DFT results

With DFT (PBEsol), we obtain for the Sn impurity on the (111) surface of Rh [Fm-3m] (unreconstructed stepped (332) surface, 12.3 Å wide terraces, close-packed B steps with triangular microfacets, one first-layer Rh at the step bottom replaced by Sn every 8.0 Å along the step) (remark: converged only to about 0.04 eV) a change in work function (Φ − Φ_clean) of 0.04 eV.
Calculations on adsorbed atomic N on the (110) surface of NiAl [Pm-3m] (unreconstructed, with the step along [1-11], on the vicinal (5 4 -1) surface with terraces 10.5 Å wide, one N per 9.9 Å of step, with N at the step, bonded to 1 Al of the step's edge, 1 Al of the terrace, 1 Ni of the step's foot and 1 Al of the step's foot) with DFT (PBEsol) (remark: converged only to about 0.04 eV) yield a change in work function (Φ − Φ_clean) of -0.03 eV.
Calculations on the solute Mo on the (110) surface of W [Im-3m] (unreconstructed, with the step along [1-11], on the vicinal (5 4 -1) surface with terraces 11.6 Å wide, one Mo per 8.2 Å of step, with Mo in place of a top-layer W atom at the step's foot) with DFT (PBEsol) (remark: converged only to about 0.04 eV) yield a change in work function (Φ − Φ_clean) of 0.00 eV.